Computed values

formula  symmetry  case  functional  net magnetic moment [μB/atom]
TiWCo4Ru2Al4  Pmm2  -  DFT (PBEsol)  0.12
orthorhombic CrHf2N3  No. 71  -  N12  0.35
tetragonal CoFe5Mn2  No. 107  (100)-oriented surface, 9.8 Å film  DFT (PBEsol)  2.00
cubic barium holmium tantalate  No. 225  -  MS1  0.40
monoclinic Co4Ir4RhTi3  No. 10  -  mBEEF  0.58
NbV2Ga2  C2/m  (001) surface, 9.7 Å film  DFT (PBEsol)  0.23
cubic SnTe8Ti4  No. 216  (001)-oriented surface, 16.9 Å film  DFT (r2SCAN)  0.26
MnRuIn2Sn2  P4212  -  DFT (r2SCAN)  0.57